Computed values

Calculations on K4AmP2S8 in Ibam with r2SCAN+rVV10 yield an electrons per atom (filled shells, K 3p) of 6.0, a band centre from the valence band top (filled shells, K 3p) of -15.35 eV, an electrons per atom (filled shells, Am 6d) of 1.5, an electrons per atom (filled shells, Am 5f) of 6.9, a band centre from the valence band top (filled shells, Am 5f) of -0.16 eV and an electrons per atom (filled shells, P 3p) of 2.8.

Calculations on orthorhombic potassium protactinium plutonium sulfide (KPaPuS4) in Imma with r2SCAN+rVV10 yield an electrons per atom (filled shells, K 3p) of 6.0, a band centre from the valence band top (filled shells, K 3p) of -14.52 eV, an electrons per atom (filled shells, Pa 6d) of 2.3, an electrons per atom (filled shells, Pa 5f) of 1.8, a band centre from the valence band top (filled shells, Pa 5f) of -1.32 eV and an electrons per atom (filled shells, Pu 6d) of 1.9.

Calculations on orthorhombic bismuth vanadium oxide (Bi2VO5) in Ama2 with r2SCAN+U yield a nearest neighbours (V–O) of 1.63 Å and a nearest neighbours (Bi–O) of 2.17 Å.

With r2SCAN meta-GGA, we obtain for monoclinic FeRh2Pt8 intermetallic in C2/m a calculated band gap with spin-orbit coupling of 0.00 eV.

With r2SCAN meta-GGA, we obtain for orthorhombic NbCoIr2 intermetallic in Cmcm an elastic constant (C44) of 118 GPa, an elastic constant (C55) of 131 GPa and an elastic constant (C66) of 137 GPa.

With r2SCAN meta-GGA, we obtain for cubic tantalum aluminum carbide (Ta3Al3C) in Fd-3m a volume of 14.4 Å³/atom.

With r2SCAN meta-GGA, we obtain for monoclinic CuCmS2 in P21/c a sizes of spin moments (with spin-orbit coupling, Cm) of 6.52 μB.

Calculations on tetragonal MnNi2Au intermetallic in P4/mmm with r2SCAN+SOC yield a magnetic anisotropy constant of 0.65 MJ/m³, a magnetic anisotropy energy of 0.071 meV per magnetic atom, a magnetic anisotropy field of 1.4 T, a magnetic hardness parameter of 0.77, a bound on the energy product of 277 kJ/m³ and a spin magnetisation of 1.18 T.

With r2SCAN meta-GGA, we obtain for tetragonal francium rubidium mercury fluoride (FrRbHgF4) in I4mm a hole mass (in the ab plane) of 0.89 m_e.

Calculations on NaMg2IO6 in Pnnm with r2SCAN meta-GGA yield an electrons per atom (filled shells, I 5p) of 1.4, a band centre from the valence band top (filled shells, I 5p) of -6.11 eV, an electrons per atom (filled shells, O 2p) of 5.2 and a band centre from the valence band top (filled shells, O 2p) of -2.38 eV.

With r2SCAN+rVV10, we obtain for monoclinic strontium protactinium bromide (SrPaBr6) in C2/c a volume of 38.2 Å³/atom.

With r2SCAN+U, we obtain for trigonal strontium zinc nickel fluoride (SrZnNiF6) in P-31c an electrons per atom (filled shells, Zn 3d) of 10, a band centre from the valence band top (filled shells, Zn 3d) of -2.96 eV, an electrons per atom (filled shells, Ni 3d) of 8.1, a band centre from the valence band top (filled shells, Ni 3d) of -1.35 eV, an electrons per atom (filled shells, F 2p) of 5.8 and a band centre from the valence band top (filled shells, F 2p) of -2.73 eV.

With r2SCAN+rVV10, we obtain for Cs2RuBr2Cl4 in I4/mmm an electron mass (in the ab plane) of 24 m_e and an electron mass (along c) of 14 m_e.

Calculations on orthorhombic BaPb(SO4)2 in Pmc21 with r2SCAN meta-GGA yield a volume of 13.8 Å³/atom.

Calculations on trigonal rubidium silver cadmium chloride (Rb3Ag2CdCl9) in P-3m1 with r2SCAN+rVV10 yield an electrons per atom (filled shells, Rb 4p) of 6.0, a band centre from the Fermi level (filled shells, Rb 4p) of -9.60 eV, an electrons per atom (filled shells, Ag 4d) of 9.5, a band centre from the Fermi level (filled shells, Ag 4d) of -3.56 eV, an electrons per atom (filled shells, Cd 4d) of 10 and a band centre from the Fermi level (filled shells, Cd 4d) of -7.68 eV.

With r2SCAN shifted to the HSE06 gap, we obtain for tetragonal barium zinc fluoride (BaZnF4) in I41/a an onset of direct absorption at 1 per μm of 7.63 eV, a calculated onset above band gap of 0.09 eV, an onset of direct absorption at 10 per μm of 8.59 eV, a direct absorption at 589 nm of 0.00 per μm and an efficiency of an ideal solar cell 0.5 μm thick by direct absorption of 0.0 %.